DFT results

With PBE, we obtain for a Nb_Mo center (15-fold site) in Mo5Si3 (P6_3/mcm) (1 out of 20) a substitution energy of -0.67 eV.

Calculations on a neutral B interstitial in Zr3CN2 (P-3m1) (24-atom cell) with PBEsol yield a density of states within about 0.4 eV of the Fermi level of 0.272 states/eV per atom.

Calculations on a neutral V_In center in B1 InP (cell size N_atoms = 32) with r2SCAN yield a mean outward shift of the defect site's first shell of neighbours of 0.147 Å and a largest shift of a host atom of 0.147 Å.

Calculations on the (100) surface of GeAs (I4mm) (thickness t = 13.1 Å) with AM05 yield a density of states within about 0.2 eV of the Fermi level of 0.520 states/eV per atom.

With vdW-DF-cx, we obtain for 1T-VS2 (P-3m1) a density of states within about 0.4 eV of the Fermi level of 0.623 states/eV per atom.

Calculations on F substituting for O in IrO2 (P42/mnm) (1 in 16) with PBE yield a density of states within about 0.4 eV of the Fermi level of 0.488 states/eV per atom.

Calculations on the (100) surface of Ta5NbC6 (C2/m) (thickness t = 9.4 Å) with PBEsol yield a density of states within about 0.2 eV of the Fermi level of 0.387 states/eV per atom.

With rSCAN, we obtain for GaAl2AsSb2 (Imm2) (remark: doubtful: it includes the strain energy of another functional's geometry) a formation energy of -0.33 eV/atom.

Calculations on a neutral V_Ge center (site 2 of 3) in Ge3Si5 (R3m) (supercell of 32 atoms, under germanium-rich conditions) with PBE yield a formation energy of 3.01 eV.

With PBEsol, we obtain for an In_Sc center in MgSc2S4 (I4_1/amd) (1 out of 8) a lattice constant a of 7.506 Å, a lattice constant c of 10.60 Å, a mean distance from the doped site to its 6 nearest neighbours of 2.614 Å and a change in volume per atom of 0.752 %.

With revPBE, we obtain for the (11-20) surface of CoPdNi (P3m1) (thickness t = 6.5 Å) a magnetic moment of 0.99 μB/atom.

With WC, we obtain for the (100) surface of rutile GeO2 (P4_2/mnm) (thickness t = 6.7 Å) an ionization potential of 8.46 eV.

Calculations on a N_O center (next to 3 Ir) in WIr3O8 (R-3) (12.5% N doping) with r2SCAN yield a density of states within about 0.4 eV of the Fermi level of 0.175 states/eV per atom.

Calculations on CoAgAl2 (P4/mmm) with PBE yield a magnetic moment of 0.13 μB/atom.

Calculations on the (11-20) surface of MgZnO2 (R-3m) (thickness t = 6.0 Å) with r2SCAN+D3(BJ)-ATM yield an electron affinity of 3.65 eV.

With LDA, we obtain for Bi substituting for Cd in zinc-blende CdTe (F-43m) (1 in 16) a substitution energy of 2.20 eV.

Calculations on a (110) film of Au (about 13 Å thick) with PBEsol yield a density of states within about 0.2 eV of the Fermi level of 0.288 states/eV per atom.

With PET-MAD-S 1.6 (machine-learned potential), we obtain for a Nb_W center in δ-WN (P-6m2) (1 out of 18) a substitution energy of -2.29 eV.

Calculations on Co2Pd (P-3m1) with PBE yield a volume of 12.6 Å³/atom.

Calculations on a neutral V_K center in KLaTi2O6 (P4/mmm) (cell size N_atoms = 40) with vdW-DF2 (remark: doubtful) yield a net spin moment of the cell of 0.263 μB and a largest spin moment on one atom of 0.023 μB.

Calculations on a neutral V_Cd center (next to 1 Se and 3 Te) in Cd2SeTe (R3m) (cell size N_atoms = 28) with r2SCAN (remark: doubtful: the moment doesn't fit the electron count, so bands are partly filled on this k-mesh) yield a net spin moment of the cell of 0.748 μB and a largest spin moment on one atom of 0.117 μB.

Calculations on GaAl3Sb4 (Pm) with SCAN (remark: doubtful: it includes the strain energy of another functional's geometry) yield a formation energy of -0.20 eV/atom.

Calculations on a (11-20)-oriented slab of Cd2PCl (~9 Å thick, indexed on the ordered crystal's axes, outermost P replaced by As) with PBEsol yield an ionization potential of 5.22 eV.

With PBEsol, we obtain for a neutral Li interstitial in HfTiO4 (P-421m) (24-atom cell) (remark: doubtful) a net spin moment of the cell of 1 μB and a largest spin moment on one atom of 0.222 μB.